{"formula": "tetragonal NbTa2Sb", "sg": "P4_2/mmc", "xc": "r²SCAN", "states at the Fermi level per eV per atom of its element (Ta 5d)": 0.38, "states at the Fermi level per eV per atom of its element (Nb 4d)": 0.39, "states at the Fermi level per eV per atom of its element (Sb 5s)": 0.004, "states at the Fermi level per eV per atom of its element (Sb 5p)": 0.021}
{"formula": "tetragonal In5Zr4Sc", "sg": "P4/mmm", "xc": "r²SCAN", "states at the Fermi level per eV per atom of its element (Sc 3d)": 0.81, "states at the Fermi level per eV per atom of its element (Zr 4d)": 0.90, "states at the Fermi level per eV per atom of its element (In 5s)": 0.025, "states at the Fermi level per eV per atom of its element (In 5p)": 0.19}
{"formula": "rhombohedral Ta2CrSe2S4", "sg": "R3m", "xc": "r2SCAN+rVV10", "states at the Fermi level per eV per atom of its element (Cr 3d)": 0.065, "states at the Fermi level per eV per atom of its element (Ta 5d)": 1.25, "states at the Fermi level per eV per atom of its element (Se 4p)": 0.026, "states at the Fermi level per eV per atom of its element (S 3p)": 0.17}
{"formula": "orthorhombic PtIrSr6", "sg": "Amm2", "xc": "r2SCAN+rVV10", "states at the Fermi level per eV per atom of its element (Sr 4d)": 0.53, "states at the Fermi level per eV per atom of its element (Ir 5d)": 0.33, "states at the Fermi level per eV per atom of its element (Pt 5d)": 0.10}
{"formula": "tetragonal Pd2TiSr", "sg": "P4/mmm", "xc": "r²SCAN", "states at the Fermi level per eV per atom of its element (Sr 4d)": 0.50, "states at the Fermi level per eV per atom of its element (Ti 3d)": 1.49, "states at the Fermi level per eV per atom of its element (Pd 4d)": 0.18}
{"formula": "tetragonal GaZn4Au3Ca2", "sg": "P-4m2", "xc": "r²SCAN", "states at the Fermi level per eV per atom of its element (Ca 3d)": 0.57, "states at the Fermi level per eV per atom of its element (Au 5d)": 0.074, "states at the Fermi level per eV per atom of its element (Zn 3d)": 0.008, "states at the Fermi level per eV per atom of its element (Ga 4s)": 0.059, "states at the Fermi level per eV per atom of its element (Ga 4p)": 0.65}
{"formula": "LaMg4", "sg": "I4/m", "xc": "r²SCAN", "states at the Fermi level per eV per atom of its element (La 5d)": 1.33, "states at the Fermi level per eV per atom of its element (La 4f)": 0.077}
{"formula": "monoclinic Al7Zn2Ti2", "sg": "C2/m", "xc": "r²SCAN", "states at the Fermi level per eV per atom of its element (Ti 3d)": 0.85, "states at the Fermi level per eV per atom of its element (Zn 3d)": 0.014, "states at the Fermi level per eV per atom of its element (Al 3p)": 0.18}
{"formula": "orthorhombic Np2UF11", "sg": "Ibam", "xc": "r2SCAN+U", "states at the Fermi level per eV per atom of its element (U 6d)": 0.005, "states at the Fermi level per eV per atom of its element (U 5f)": 0.061, "states at the Fermi level per eV per atom of its element (Np 6d)": 0.019, "states at the Fermi level per eV per atom of its element (Np 5f)": 2.35, "states at the Fermi level per eV per atom of its element (F 2p)": 0.028}
{"formula": "Hf3Co2NiGa3", "sg": "P-62m", "xc": "r²SCAN", "states at the Fermi level per eV per atom of its element (Hf 5d)": 0.55, "states at the Fermi level per eV per atom of its element (Co 3d)": 0.60, "states at the Fermi level per eV per atom of its element (Ni 3d)": 0.36, "states at the Fermi level per eV per atom of its element (Ga 4s)": 0.014, "states at the Fermi level per eV per atom of its element (Ga 4p)": 0.34}
{"formula": "Ca2PdGa2", "sg": "C2/m", "xc": "r²SCAN", "states at the Fermi level per eV per atom of its element (Ca 3d)": 0.39, "states at the Fermi level per eV per atom of its element (Pd 4d)": 0.21, "states at the Fermi level per eV per atom of its element (Ga 4s)": 0.042, "states at the Fermi level per eV per atom of its element (Ga 4p)": 0.75}
{"formula": "V8C7", "sg": "P4332", "xc": "r²SCAN", "states at the Fermi level per eV per atom of its element (V 3d)": 0.88, "states at the Fermi level per eV per atom of its element (C 2p)": 0.074}
{"formula": "orthorhombic GaTi2Si3", "sg": "Amm2", "xc": "r²SCAN", "states at the Fermi level per eV per atom of its element (Ti 3d)": 0.70, "states at the Fermi level per eV per atom of its element (Ga 4s)": 0.017, "states at the Fermi level per eV per atom of its element (Ga 4p)": 0.11, "states at the Fermi level per eV per atom of its element (Si 3p)": 0.079}
{"formula": "CuNiS2", "sg": "I-42d", "xc": "r²SCAN", "states at the Fermi level per eV per atom of its element (Cu 3d)": 0.32, "states at the Fermi level per eV per atom of its element (Ni 3d)": 1.03, "states at the Fermi level per eV per atom of its element (S 3p)": 0.50}
{"formula": "cubic SnGaV6", "sg": "Pm-3", "xc": "r²SCAN", "states at the Fermi level per eV per atom of its element (V 3d)": 0.93, "states at the Fermi level per eV per atom of its element (Ga 4s)": 0.020, "states at the Fermi level per eV per atom of its element (Ga 4p)": 0.27, "states at the Fermi level per eV per atom of its element (Sn 5s)": 0.022, "states at the Fermi level per eV per atom of its element (Sn 5p)": 0.18}
{"formula": "monoclinic AlHf4Si4", "sg": "C2/m", "xc": "r²SCAN", "states at the Fermi level per eV per atom of its element (Hf 5d)": 0.65, "states at the Fermi level per eV per atom of its element (Al 3p)": 0.12, "states at the Fermi level per eV per atom of its element (Si 3p)": 0.11}